Formula, Case, Theory, Result
gas-phase protolysis MoO2(acac)2 + N2H4 → MoO2(NH2NH)(acac) + Hacac, "Hacac: acetylacetone (enol), acac: acetylacetonate", ωB97X-D3(BJ), "first reactant's reacting Mo–O bond length 2.00 Å; Mayer bond order in reactant 1 of the Mo–O bond involved in the reaction 0.95; Mo Hirshfeld charge (first reactant) 0.93 e; bond distance d(H–N) (reactant 2, reacting bond) 1.02 Å; second-reactant Mayer bond order for the H–N bond that undergoes reaction 0.99"
second intermediate species formed as H2SO4 splits the molybdenum–oxygen bond of MoO2(OH)-OMoO2OH (a cluster mimicking MoO3) in aqueous solution, "3 further explicit waters, etchant at 1 mol/L, its parts already together, a path on which the metal first binds the new group; at this point: with the bond whole and a new group other than water on the metal", B3LYP-D4/C-PCM, Mo–O distance to the leaving group 2.288 Å